Calculated properties

Formula  Symmetry  Case  Method  Remark  Result
TiN(111) capped by a complete NH layer occupying the next N layer's sites  -  reaction N-H* + ZnEt2 → N-ZnEt* + C2H6 (first ligand exchange), 0.93 nm² cell  r²SCAN+rVV10  not checked against measurements  pre-reaction adsorption energy, negative when bound -0.60 eV; E_rxn (separated products vs. separated reactants) -1.53 eV; reaction energy ΔE, separated reactants → adsorbed products (before desorption) -1.82 eV; desorption energy of the gaseous product 0.29 eV
gaseous TiHCl2  -  name: dichlorohydridotitanium  binary-encounter-Bethe (BEB) theory on G0W0 levels//ωB97X-D3(BJ)  not checked against measurements  total electron ionization (EI) cross-section maximum 10.8 Å²; electron energy E_max at peak ionization cross section 70 eV
(100)-oriented silicon with 13.5 × 10¹⁴ fluorine atoms/cm² added to its bare p(2×2) asymmetric-dimer surface  -  one impact of a neutral 25 eV Kr atom, incident along the normal, on a line that passes 0.72 Å from F 1.0 Å above the top and 1.81 Å from Si 0.2 Å below the top, slab at 0 K  r²SCAN molecular dynamics  the total energy wasn't well conserved; one trajectory, not a mean  maximum Si recoil energy in the slab 4.65 eV; maximum F recoil energy in the slab 7.23 eV
alpha-Al2O3  R-3c  Mg on Al's site next to Mg on Al's site, charge +1, spin 3/2, about C1 symmetry  PBEsol on HSE06 geometries  the ground state is unsure  combined contribution of all aluminum atoms to the net spin magnetisation -0.01 electrons; combined contribution of all magnesium atoms to the net spin magnetisation 0.01 electrons; combined contribution of all oxygen atoms to the net spin magnetisation 3.00 electrons
(101)-oriented alpha-cristobalite SiO2 with 4.9 Q3 Si-OH surface sites per nm²  -  band of the O-H stretch of OH bonded to Hf (the 2nd highest in wavenumber of 3 such; one mode per cell) at the reacting site before the step Hf-O-H* + InMe3 → Hf-O-InMe2* + CH4 (earlier: HfCl4 binds at O-H and loses Cl as HCl, then H2O replaces the grafted group's Cl with OH, releasing HCl (three times)), 1.6 nm² cell  rev-vdW-DF2  such values missed their lab check in r2SCAN+rVV10  harmonic vibrational frequency 3728 1/cm
MoSi2  I4/mmm  free-standing 1.19 nm thick (101) film, 12 atomic layers, both faces Si-terminated and cut 0.99 Å above the next Mo layer, with 7.4 O atoms/nm² adsorbed in an ordered layer on the top face, 300 K, current along [010], by projection on atomic spheres  r2SCAN meta-GGA  -  fraction of the ballistic conductance carried by the adsorbed O atoms 6.2 %; G_layer/G_total (ballistic, layer 1 from the top, Si) 2.2 %; G_layer/G_total (ballistic, layer 2 from the top, Mo) 28.9 %; G_layer/G_total (ballistic, layer 3 from the top, Si) 0.9 %; G_layer/G_total (ballistic, layer 4 from the top, Si) 1.7 %; G_layer/G_total (ballistic, layer 5 from the top, Mo) 15.1 %
orthorhombic (Pca2_1) HfO2(111) ferroelectric capacitor with Ru(0001) electrodes at zero bias  -  6 cation planes thick, hcp Ru strained to fit the film, abrupt single-domain model, polarization counted from cubic fluorite, with 1/2 H added for each outermost cation at its top interface  PBEsol on r²SCAN+rVV10 geometries  not checked against measurements; such voltages were far off in lab checks, mostly with the wrong sign  built-in bias from the top-minus-bottom electron barrier difference at zero electric displacement 0.01 V
fluorinated monoclinic HfO2(-111), with 18.3 F per nm²  -  reaction Hf* + 4 F* + 4 HBr(g) → Hf vacancy + HfBr4(g) + 4 HF(g) at a top Hf atom (originally bonded to 6 F; already out on the surface, 6.3 Å from its lattice site), in a rebuilt form of the surface, 1.31 nm² cell  ωB97M-V//r²SCAN+rVV10  r2SCAN+rVV10 missed its lab check on which materials etch; the surface has many rebuilt forms, and lower ones may exist; the surface is metastable, as it has a lower form  energy of the overall reaction per atom removed 3.36 eV